Computed values

- gas-phase dissociation ZnCl(NEtMe)⁺ → Zn(NEtMe)⁺ + Cl: ωB97M-V//ωB97X-D3(BJ) (remark: not checked against measurements) ΔE of dissociation at 0 K 4.05 eV
- gas-phase dissociation HfMeCl⁻ → HfMe + Cl⁻: ωB97M-V//ωB97X-D3(BJ) (remark: not checked against measurements) ΔE of dissociation at 0 K 2.39 eV
- gas-phase dissociation RuCpCl(CO)⁺ → RuCp(CO)⁺ + Cl: ωB97M-V//ωB97X-D3(BJ) (remark: not checked against measurements) ΔE of dissociation at 0 K 2.58 eV
- the gas-phase dissociation TiEtCl⁻ (rearranged) → TiCl + C2H5⁻: ωB97M-V//ωB97X-D3(BJ) (remark: not checked against measurements; a ground state's spin is unsure) ΔE of dissociation at 0 K 3.46 eV
- gas-phase dissociation RhCp(C2H4)(CO)⁺ → Rh(C2H4)(CO) + Cp⁺: ωB97M-V//ωB97X-D3(BJ) (remark: not checked against measurements) ΔE of dissociation at 0 K 4.80 eV
- the gas-phase dissociation MoCp2(OH)2⁻ (rearranged) → MoCp2(OH)⁻ + OH: ωB97M-V//ωB97X-D3(BJ) (remark: not checked against measurements; a ground state's spin is unsure) ΔE of dissociation at 0 K 2.95 eV
- gas-phase dissociation InMe3(PH3)⁻ (in loosely held pieces) → InMe2(PH3)⁻ (as loosely held pieces) + CH3: ωB97M-V//ωB97X-D3(BJ) (remark: not checked against measurements) ΔE of dissociation at 0 K 1.72 eV
- gas-phase dissociation InMe2(OH2)⁻ (in loosely held pieces) → InMe(OH2) + CH3⁻: ωB97M-V//ωB97X-D3(BJ) (remark: not checked against measurements) ΔE of dissociation at 0 K 2.47 eV